We ran PET-MAD-S 1.6 (machine-learned potential) on MgCd4Zn2Te7 [No. 44] and found that its arithmetic mean of the Voigt and Reuss shear moduli is 15.46 GPa, its E_Hill is 41.06 GPa, its VRH Poisson's ratio is 0.328, its isotropic aggregate VP is 3.347 km s⁻¹, its transverse acoustic velocity vT in polycrystalline form is 1.693 km s⁻¹ and its Debye temperature from elastic constants is 176.3 K.

When NaScPb2O6 [No. 146] is calculated with vdW-DF-C09 (remark: doubtful), the harmonic mean of the directional hole effective masses is 3.721 m0.